Q: What does r2SCAN give for LuRu<sub>3</sub>Be<sub>2</sub> (P6/mmm, no. 191)?
A: The total magnetic moment per atom is 0.00 μ_B/atom.

Q: What does r2SCAN+rVV10 give for LaYS<sub>2</sub>I<sub>2</sub> (P2/c, no. 13)?
A: The formation energy from the elements is -2.10 eV atom⁻¹.

Task: estimate the r2SCAN result for TbOF (R-3m, no. 166).
Answer: formation energy from the elements -4.24 eV atom⁻¹

Task: estimate the r2SCAN+rVV10 result for RbMn<sub>2</sub>AlO<sub>6</sub> (Cm, no. 8).
Answer: G-modulus 39 GPa and E 99 GPa